DFT results

Calculations on the Cu₂AlBS₄ (100) surface in I4̄ (t_film = 12.7 Å) with HSE06 hybrid DFT (remark: doubtful: the cells may differ in a second way, such as a distortion that only some of them made, so their differences needn't come from the stated change) yield a conduction band minimum below the vacuum level of 4.64 eV.
With r2SCAN+D3(BJ), we obtain for the (11-20) surface of MgCuAs in P3m1 (8.2 Å film) a conduction band minimum below the vacuum level of 3.78 eV.
In experiments on ZnO (wurtzite, P63mc), the electron affinity is 4.57 eV (298 K). Calculations on the (110) surface of ZnO in I4cm (4.5 Å film) with r2SCAN meta-GGA yield a conduction band minimum below the vacuum level of 4.21 eV.
Calculations on the K₅H₃F₂ (100) surface in C2/m (t_film = 11.1 Å) with r2SCAN meta-GGA yield a conduction band minimum below the vacuum level of 0.57 eV.
Calculations on the Zn₄SSe₂Te (112̄0) surface in R3m (t_film = 4.0 Å) with rev-vdW-DF2 yield a conduction band minimum below the vacuum level of 3.48 eV.
Calculations on the Rb₂P₂MnS₆ (010) surface in P2₁/c (t_film = 18.3 Å) with r2SCAN meta-GGA yield a conduction band minimum below the vacuum level of 2.38 eV.
Calculations on the CsRb₄F₅ (010) surface in C2/m (t_film = 6.0 Å) with r2SCAN meta-GGA yield a conduction band minimum below the vacuum level of 0.54 eV.
Calculations on a neutral N antisite on the C site (NC) (next to 1 H) in a sheet of CuC₃NH₄I (40-atom host supercell) with r2SCAN meta-GGA (remark: doubtful) yield a conduction band minimum below the vacuum level of 3.30 eV.